Calculated properties

| Crystal | Symmetry | System | Theory | Atomic spin population (Voronoi partitioning) [electrons] | PAW-sphere s spin population of the atom [electrons] | PAW-sphere p spin population of the atom [electrons] | d-projected spin magnetization within the atom's PAW sphere [electrons] |
|---|---|---|---|---|---|---|---|
| 4H-SiC | P63mc | As on Si's site next to O on C's site, 4H polytype, charge +2, spin 1/2, on the hexagonal site of C and the quasi-cubic site of Si, about Cs symmetry, nucleus: Si with 4 C at 1.87 to 1.89 Å, 2.98 Å from the atom with the most spin | HSE06 hybrid DFT | 0.023 | 0.002 | 0.007 | 0.006 |